Computed values

Within r2SCAN+rVV10, a hexagonal wurtzite Al0.67Sc0.33N(0001) slab between the Al-terminated (001) surfaces of two IrAl electrodes shorted together (8 cation planes thick, ordered alloy with zigzag chains of the rarer cation, CsCl-type IrAl strained to fit the film, abrupt single-domain model, planes counted from the interface that the polarization points away from) (remark: not checked against measurements; the electrode is strained by up to 5.7%) is found to have a N(EF) in cation plane 7 of 0.0047 per eV per cation and a N(EF) in cation plane 8 of 0.044 per eV per cation.
a shorted capacitor of tetragonal (P4mm) BaTiO3 (001) between VN(001) electrodes (17 cation planes thick, ending in TiO2, rock-salt VN strained to fit the film, abrupt single-domain model, planes counted from the interface that the polarization points away from) was studied in r2SCAN+rVV10 (remark: not checked against measurements), where its N(EF) in cation plane 7 equals 0.10 per eV per cation, its N(EF) in cation plane 8 equals 0.0015 per eV per cation, its N(EF) in cation plane 9 equals 0.12 per eV per cation, its N(EF) in cation plane 10 equals 0.0019 per eV per cation, its N(EF) in cation plane 11 equals 0.18 per eV per cation and its N(EF) in cation plane 12 equals 0.0028 per eV per cation.
Within r2SCAN+rVV10, an MFM capacitor at V = 0 (film: Pca21 Hf0.5Zr0.5O2 (001), both electrodes: Mo (110)) (8 cation planes thick, ordered alloy, bcc Mo strained to fit the film, abrupt single-domain model, polarization counted from cubic fluorite, with 1/2 N added for each outermost cation at its top interface, polarized toward the top interface, planes counted from the interface that the polarization points away from) (remark: not checked against measurements) is found to have a N(EF) in cation plane 7 of 0.0060 per eV per cation and a N(EF) in cation plane 8 of 0.10 per eV per cation.
a shorted PbTiO3 FeCAP (P4mm phase, (001) orientation) with SrO-terminated SrRuO3(001) on both sides (17 cation planes thick, ending in TiO2, cubic perovskite SrRuO3 strained to fit the film, abrupt single-domain model, with Zr in place of all the outermost cations at its top interface, polarized away from the top interface, planes counted from the interface that the polarization points away from) was studied in r2SCAN+rVV10 (remark: not checked against measurements), where its N(EF) in cation plane 7 equals 1e-06 per eV per cation, its N(EF) in cation plane 8 equals 6.8e-06 per eV per cation, its N(EF) in cation plane 9 equals 9.7e-06 per eV per cation, its N(EF) in cation plane 10 equals 6e-05 per eV per cation, its N(EF) in cation plane 11 equals 0.00088 per eV per cation and its N(EF) in cation plane 12 equals 0.00060 per eV per cation.
a hexagonal wurtzite AlN(0001) slab between the Ta-terminated (111) surfaces of two TaC electrodes shorted together (8-cation-layer film, NaCl-type TaC coherently strained to it, single domain, atomically abrupt interfaces, polarization pointing from layer 1 to the last layer) was studied in r2SCAN+rVV10 (remark: not checked against measurements), where its N(EF) in cation plane 7 equals 0.0068 per eV per cation and its N(EF) in cation plane 8 equals 0.012 per eV per cation.
a shorted capacitor of polar (Pca21) Hf0.5Zr0.5O2 (001) between Pt(110) electrodes (8 cation planes thick, ordered alloy, fcc Pt strained to fit the film, abrupt single-domain model, polarization counted from cubic fluorite, polarized from bottom to top, with one O vacancy in the outermost layer at the bottom interface, one per 79 Å², neutral cell, planes counted from the interface that the polarization points away from) was studied in r2SCAN+rVV10 (remark: not checked against measurements; the electrode is strained by up to 5.7%; an electrode reconstructed), where its N(EF) in cation plane 7 equals 0.0031 per eV per cation and its N(EF) in cation plane 8 equals 0.039 per eV per cation.
Within r2SCAN+rVV10, tetragonal (P4mm) BaTiO3(001) sandwiched between short-circuited Pt(001) electrodes (17 cation planes thick, ending in BaO, at -3% biaxial strain, fcc Pt strained to fit the film, single domain, planes counted from the interface that the polarization points away from) (remark: not checked against measurements; an interface reacted) is found to have a N(EF) in cation plane 7 of 3.4e-07 per eV per cation, a N(EF) in cation plane 8 of 2.3e-06 per eV per cation, a N(EF) in cation plane 9 of 2.3e-08 per eV per cation, a N(EF) in cation plane 10 of 1.1e-06 per eV per cation, a N(EF) in cation plane 11 of 3.4e-08 per eV per cation and a N(EF) in cation plane 12 of 1.5e-05 per eV per cation.
a shorted capacitor of wurtzite AlN (0001) between O-ended IrO2(101) electrodes (8 cation planes thick, rutile IrO2 strained to fit the film, single domain, polarized from bottom to top, with one N moved from the film's outermost layer into the electrode at the bottom interface, one per 50 Å², neutral cell, planes counted from the interface that the polarization points away from) was studied in r2SCAN+rVV10 (remark: not checked against measurements; an electrode reconstructed; the vacancy moved or changed its form; the defect is spread over several sites), where its N(EF) in cation plane 7 equals 0.0026 per eV per cation and its N(EF) in cation plane 8 equals 0.0083 per eV per cation.
a short-circuited W(110)/wurtzite AlN(0001)/W(110) capacitor (10 cation planes thick, bcc W strained to fit the film, abrupt single-domain model, planes counted from the interface that the polarization points away from) was studied in r2SCAN+rVV10 (remark: not checked against measurements), where its N(EF) in cation plane 7 equals 4.1e-05 per eV per cation, its N(EF) in cation plane 8 equals 0.00053 per eV per cation, its N(EF) in cation plane 9 equals 0.0038 per eV per cation and its N(EF) in cation plane 10 equals 0.020 per eV per cation.
a zero-bias junction of FE ZrO2(001) (Pca2_1) with W-terminated WN(0001) on both sides (abrupt single-domain model, 8 cation planes across the film, NiAs-type WN lattice-matched to the film by strain, polarization (cubic fluorite reference) pointing toward higher plane numbers) was studied in r2SCAN+rVV10 (remark: not checked against measurements; the electrode is strained by up to 6.8%), where its N(EF) in cation plane 7 equals 0.0061 per eV per cation and its N(EF) in cation plane 8 equals 0.13 per eV per cation.
an MFM capacitor at V = 0 (film: Pca21 Hf0.5Zr0.5O2 (001), both electrodes: W (110)) (8 cation planes thick, ordered alloy, bcc W strained to fit the film, abrupt single-domain model, polarization counted from cubic fluorite, with Nb in place of all the outermost cations and 1/2 O added for each outermost cation at its top interface, polarized toward the top interface, planes counted from the interface that the polarization points away from) was studied in r2SCAN+rVV10 (remark: not checked against measurements), where its N(EF) in cation plane 7 equals 0.017 per eV per cation and its N(EF) in cation plane 8 equals 0.34 per eV per cation.
t-PbTiO3(001) (space group P4mm) between Rh-terminated RhAl(001) electrodes in short circuit (17 cation-containing layers counted from one interface to the other in the polarization direction, TiO2 facing the electrodes, RhAl of CsCl type strained into registry with the film, atomically abrupt, monodomain) was studied in r2SCAN+rVV10 (remark: not checked against measurements; the electrode is strained by up to 7.8%), where its N(EF) in cation plane 7 equals 1e-05 per eV per cation, its N(EF) in cation plane 8 equals 1.1e-05 per eV per cation, its N(EF) in cation plane 9 equals 5.1e-05 per eV per cation, its N(EF) in cation plane 10 equals 9.9e-05 per eV per cation, its N(EF) in cation plane 11 equals 0.0039 per eV per cation and its N(EF) in cation plane 12 equals 0.00087 per eV per cation.
a short-circuited MoN(0001)/GaN(0001)/MoN(0001) capacitor with a wurtzite film and Mo-terminated electrodes (8 cation planes thick, NiAs-type MoN strained to fit the film, single domain, planes counted from the interface that the polarization points away from) was studied in r2SCAN+rVV10 (remark: not checked against measurements; an interface reacted), where its N(EF) in cation plane 7 equals 0.0064 per eV per cation and its N(EF) in cation plane 8 equals 0.066 per eV per cation.
a short-circuited RhAl(110)/Hf0.5Zr0.5O2(001)/RhAl(110) capacitor with a ferroelectric Pca2_1 film (8 cation planes thick, ordered alloy, CsCl-type RhAl strained to fit the film, abrupt single-domain model, polarization counted from cubic fluorite, polarized from bottom to top, with one O vacancy in the outermost layer at the top interface, one per 79 Å², neutral cell, planes counted from the interface that the polarization points away from) was studied in r2SCAN+rVV10 (remark: not checked against measurements), where its N(EF) in cation plane 7 equals 0.0042 per eV per cation and its N(EF) in cation plane 8 equals 0.072 per eV per cation.
Within r2SCAN+rVV10, a shorted capacitor of polar (Pca21) Hf0.5Zr0.5O2 (001) between Ta-ended TaN(111) electrodes (8 cation planes thick, ordered alloy, rock-salt TaN strained to fit the film, abrupt single-domain model, polarization counted from cubic fluorite, polarized from bottom to top, with one O vacancy in the outermost layer at the bottom interface, one per 79 Å², neutral cell, planes counted from the interface that the polarization points away from) (remark: not checked against measurements; an electrode reconstructed) is found to have a N(EF) in cation plane 7 of 0.0089 per eV per cation and a N(EF) in cation plane 8 of 0.20 per eV per cation.
Within r2SCAN+rVV10, a shorted capacitor of polar (Pca21) Hf0.5Zr0.5O2 (001) between Au(111) electrodes (8 cation planes thick, ordered alloy, fcc Au strained to fit the film, abrupt single-domain model, polarization counted from cubic fluorite, planes counted from the interface that the polarization points away from) (remark: not checked against measurements; an electrode reconstructed) is found to have a N(EF) in cation plane 7 of 0.0026 per eV per cation and a N(EF) in cation plane 8 of 0.042 per eV per cation.
Within r2SCAN+rVV10, the Ru(0001)/w-Al0.86Sc0.14N(0001)/Ru(0001) junction in short circuit (8 cation planes thick, ordered alloy with zigzag chains of the rarer cation, hcp Ru strained to fit the film, abrupt single-domain model, planes counted from the interface that the polarization points away from) (remark: not checked against measurements) is found to have a N(EF) in cation plane 7 of 0.0086 per eV per cation and a N(EF) in cation plane 8 of 0.042 per eV per cation.
Within r2SCAN+rVV10, a shorted capacitor of tetragonal (P4mm) BaTiO3 (001) between Al(001) electrodes (17 cation planes thick, ending in TiO2, fcc Al strained to fit the film, abrupt single-domain model, planes counted from the interface that the polarization points away from) (remark: not checked against measurements) is found to have a N(EF) in cation plane 7 of 0.20 per eV per cation, a N(EF) in cation plane 8 of 0.0028 per eV per cation, a N(EF) in cation plane 9 of 0.24 per eV per cation, a N(EF) in cation plane 10 of 0.0037 per eV per cation, a N(EF) in cation plane 11 of 0.35 per eV per cation and a N(EF) in cation plane 12 of 0.0054 per eV per cation.
tetragonal (P4mm) BaTiO3(001) sandwiched between short-circuited Pd(001) electrodes (17 cation planes thick, ending in TiO2, fcc Pd strained to fit the film, abrupt single-domain model, planes counted from the interface that the polarization points away from) was studied in r2SCAN+rVV10 (remark: not checked against measurements), where its N(EF) in cation plane 7 equals 0.00059 per eV per cation, its N(EF) in cation plane 8 equals 2.1e-05 per eV per cation, its N(EF) in cation plane 9 equals 0.0026 per eV per cation, its N(EF) in cation plane 10 equals 0.00011 per eV per cation, its N(EF) in cation plane 11 equals 0.015 per eV per cation and its N(EF) in cation plane 12 equals 0.00050 per eV per cation.
a shorted capacitor of wurtzite Al0.67Sc0.33N (0001) between Al(111) electrodes (8 cation planes thick, ordered alloy with zigzag chains of the rarer cation, fcc Al strained to fit the film, abrupt single-domain model, with 1/3 F added for each outermost cation at its top interface, polarized away from the top interface, planes counted from the interface that the polarization points away from) was studied in r2SCAN+rVV10 (remark: not checked against measurements; an electrode reconstructed), where its N(EF) in cation plane 7 equals 0.0054 per eV per cation and its N(EF) in cation plane 8 equals 0.035 per eV per cation.